First-principles data

| Compound | System | Theory | Remark | Result |
|---|---|---|---|---|
| amorphous Si2N2O | reaction Si-O + HF → Si-F + H-O of one molecule with one Si-O bond, at one 1.62 Å bond picked for a low transition state, with the attacked Si bonded to 2 O and 2 N, and the leaving O to 2 Si at an angle of 94° to the bond | PBE0-D3(BJ) on r2SCAN+rVV10 geometries | a learned potential made the glass; the molecule splits at another bond first; the attacked bond doesn't fully break | calculated gap of the cell at Γ (in the product) 5.72 eV |
| hydrogenated amorphous silicon carbonitride (SiCN:H) with 39% H (modelled as Si36N22C28H54) | reaction Si-H + H2S → Si-SH + H2 of one molecule with one Si-H bond, at one 1.5 Å bond picked for a low transition state, with the attacked Si bonded to 2 H, 1 N and 1 C, and the leaving H to 1 Si | PBE0-D3(BJ) on r2SCAN+rVV10 geometries | the glass is a bond-switching model | calculated gap of the cell at Γ (before the molecule comes) 5.49 eV; calculated gap of the cell at Γ (with the molecule beside it, before it reacts) 5.54 eV; calculated gap of the cell at Γ (at the transition state) 5.03 eV; calculated gap of the cell at Γ (in the product) 5.51 eV |
| amorphous Si28B24N54C8H10 cell representing SiBCN with 8 at.% H | reaction Si-N + H2 → Si-H + H-N of one molecule with one Si-N bond, attack at the Si of one SiN4 unit, on a typical 1.74 Å bond whose leaving N is linked to 1 B and 2 Si at 116° and 121° to it | PBE0-D3(BJ) on r2SCAN+rVV10 geometries | the glass is a bond-switching model; this glass's gap and easiest reactions may be those of defects; the attacked bond doesn't fully break | calculated gap of the cell at Γ (at the transition state) 4.23 eV; calculated gap of the cell at Γ (in the product) 4.17 eV |
| BPSG with an atomic ratio B:P:Si = 3:2:14 (modeled as Si28B6P4O75) | reaction P-O + H2 → P-H + H-O of one molecule with one P-O bond, single representative site, bond length 1.56 Å, bond angle 147° at the leaving O, nearest neighbors 4 O for the attacked P and 1 P and 1 Si for the leaving O | PBE0-D3(BJ) on r2SCAN+rVV10 geometries | the glass is a bond-switching model | calculated gap of the cell at Γ (before the molecule comes) 7.63 eV; calculated gap of the cell at Γ (with the molecule beside it, before it reacts) 7.70 eV; calculated gap of the cell at Γ (in the product) 7.66 eV |
| porous organosilicate glass (SiCOH) with two methyl groups to three Si (modelled as Si27C18O45H54) | reaction Si-CH3 + NH3 → Si-NH2 + CH4 of one molecule with one Si-CH3 bond, at one 1.83 Å bond picked as typical, with the attacked Si bonded to 3 O and 1 C, and the leaving C to 3 H and 1 Si at angles of 110°, 110° and 112° to the bond | PBE0-D3(BJ) on r2SCAN+rVV10 geometries | the glass is a bond-switching model | calculated gap of the cell at Γ (before the molecule comes) 7.82 eV; calculated gap of the cell at Γ (with the molecule beside it, before it reacts) 6.64 eV; calculated gap of the cell at Γ (at the transition state) 6.12 eV; calculated gap of the cell at Γ (in the product) 7.04 eV |
| Hf2Si2O5N2 glass | reaction Hf-O + HF → Hf-F + H-O of one molecule with one Hf-O bond, at one 1.89 Å bond picked as typical, with the attacked Hf bonded to 3 O and 2 N, and the leaving O to 1 Si and 1 Hf at an angle of 157° to the bond | PBE0-D3(BJ) on r2SCAN+rVV10 geometries | a learned potential made the glass | calculated gap of the cell at Γ (before the molecule comes) 4.96 eV; calculated gap of the cell at Γ (with the molecule beside it, before it reacts) 4.98 eV |
| Si32C16O48H32 model of organosilicate glass (SiCOH) in which one bridge in four is CH2 | reaction Si-C + NH3 → Si-NH2 + H-C of one molecule with one Si-C bond, for one 1.88 Å Si–C bond selected for low transition-state energy, attacked Si coordinated by 1 O and 3 C, leaving C by 2 H and 2 Si, at 103°, 112° and 120° to the breaking bond | PBE0-D3(BJ) on r2SCAN+rVV10 geometries | the glass is a bond-switching model | calculated gap of the cell at Γ (before the molecule comes) 7.13 eV; calculated gap of the cell at Γ (with the molecule beside it, before it reacts) 6.01 eV; calculated gap of the cell at Γ (at the transition state) 4.62 eV; calculated gap of the cell at Γ (in the product) 6.66 eV |
| amorphous Si40O40N18C10H14 cell representing SiOCN with 11 at.% H | reaction Si-O + H2O → Si-OH + H-O of one molecule with one Si-O bond, one typical bond, r = 1.62 Å, θ(Si–O–Si) = 120°, nearest neighbors of attacked Si: 3 O and 1 N, of leaving O: 2 Si | r2SCAN+rVV10 | the glass is a bond-switching model; the attacked bond doesn't fully break | calculated gap of the cell at Γ (at the transition state) 4.83 eV; calculated gap of the cell at Γ (in the product) 4.82 eV |
| Zr2Al2O7 glass | reaction Al-O + NH3 → Al-NH2 + H-O of one molecule with one Al-O bond, one site selected for a low-lying product, d(Al–O) = 1.79 Å, attacked Al with 4 O neighbors, leaving O with 2 Al and 1 Zr, ∠ at O = 112° and 135° from this bond | PBE0-D3(BJ) on r2SCAN+rVV10 geometries | a learned potential made the glass; the attacked bond doesn't fully break | calculated gap of the cell at Γ (at the transition state) 5.91 eV; calculated gap of the cell at Γ (in the product) 6.19 eV |